Computed values

layered hexagonal (held flat) GaN with Li on 8.33% of the cation sites and Si on 16.7% of the cation sites, stress-free, one quasi-random Ga36Si8Li4N48 cell | DFT-PBEsol (remark: not checked against measurements) | energy above the wurtzite phase 443.3 meV per formula unit
zinc blende AlN with Sr on 4.17% of the cation sites and Hf on 4.17% of the cation sites, stress-free, one quasi-random Al44Sr2Hf2N48 cell | DFT-PBEsol (remark: not checked against measurements) | energy above the wurtzite phase 68.9 meV per formula unit
zinc-blende-type AlN alloyed with Ga and Gd at cation fractions of 16.7% and 16.7%, respectively, stress-free, one quasi-random Al32Ga8Gd8N48 cell | HSE06 on r²SCAN+rVV10 geometries (remark: not checked against measurements; sensitive to the k-mesh or electronic state) | energy above the wurtzite phase 48.5 meV per formula unit
rock salt Zn0.67Mg0.33O with uncompensated vacancies on 4.17% of the O sites, stress-free, one quasi-random Zn32Mg16O46 cell | DFT-PBEsol (remark: the same calculation in r2SCAN+rVV10 missed its lab check) | energy above the wurtzite phase 92.2 meV per formula unit
rock salt GaN with Sr on 4.17% of the cation sites and Zr on 4.17% of the cation sites, stress-free, one quasi-random Ga44Sr2Zr2N48 cell | DFT-PBEsol (remark: the same calculation in r2SCAN+rVV10 missed its lab check) | energy above the wurtzite phase 722.0 meV per formula unit
rs-Zn0.67Mg0.33O with 8.33% Al and 4.17% charge-compensating vacancies on the cation sites, stress-free, one quasi-random Zn26Mg16Al4O48 cell | DFT-r2SCAN (remark: the same calculation in r2SCAN+rVV10 missed its lab check) | energy above the wurtzite phase 8.4 meV per formula unit
Sr-Hf co-doped h-BN-like GaN (8.33% Sr, 8.33% Hf of cation sites), constrained to be planar, stress-free, one quasi-random Ga40Sr4Hf4N48 cell | r²SCAN+rVV10 (remark: not checked against measurements) | energy above the wurtzite phase 384.0 meV per formula unit
Mg-Ge co-doped h-BN-like GaN (8.33% Mg, 8.33% Ge of cation sites), constrained to be planar, stress-free, one quasi-random Ga40Mg4Ge4N48 cell | DFT-PBEsol (remark: not checked against measurements) | energy above the wurtzite phase 411.7 meV per formula unit
layered hexagonal Zn0.67Mg0.33O with La donors on 12.5% of the cation sublattice and compensating metal-site vacancies on 6.25% of it, flat layers imposed, stress-free, one quasi-random Zn23Mg16La6O48 cell | DFT (LDA) (remark: not checked against measurements) | energy above the wurtzite phase 80.6 meV per formula unit
Al-substituted ZnO in the zinc blende structure, 12.5% of cation sites, charge-balanced by empty cation sites (6.25% of cation sites), stress-free, one quasi-random Zn39Al6O48 cell | HSE06 on r²SCAN+rVV10 geometries (remark: not checked against measurements) | energy above the wurtzite phase 28.2 meV per formula unit
Zn/Ge co-doped rocksalt GaN with 25% Zn and 25% Ge on the cation sites, stress-free, one quasi-random Ga24Zn12Ge12N48 cell | r²SCAN+rVV10 (remark: this method missed its lab check) | energy above the wurtzite phase 765.4 meV per formula unit
zinc-blende-type Al0.67Sc0.33N alloyed with Zn and Ti at cation fractions of 8.33% and 8.33%, respectively, stress-free, one quasi-random Al24Sc16Ti4Zn4N48 cell | HSE06 on r²SCAN+rVV10 geometries (remark: not checked against measurements) | energy above the wurtzite phase 107.0 meV per formula unit
Zn-Ge co-doped h-BN-like GaN (16.7% Zn, 16.7% Ge of cation sites), constrained to be planar, stress-free, one quasi-random Ga32Zn8Ge8N48 cell | DFT-r2SCAN (remark: not checked against measurements) | energy above the wurtzite phase 466.4 meV per formula unit
Na-In co-doped h-BN-like ZnO (16.7% Na, 16.7% In of cation sites), constrained to be planar, stress-free, one quasi-random Zn32Na8In8O48 cell | DFT-r2SCAN (remark: not checked against measurements) | energy above the wurtzite phase 33.9 meV per formula unit
rock salt AlN with P on 4.17% of the anion sites, stress-free, Al48P2N46 cell | HSE06 on r²SCAN+rVV10 geometries (remark: the same calculation in r2SCAN+rVV10 missed its lab check) | energy above the wurtzite phase 389.2 meV per formula unit
zinc blende Zn0.67Mg0.33O with Si on 2.08% of the cation sites and compensating vacancies on 2.08% of the cation sites, stress-free, one quasi-random Zn30Mg16SiO48 cell | DFT (LDA) (remark: not checked against measurements) | energy above the wurtzite phase 24.0 meV per formula unit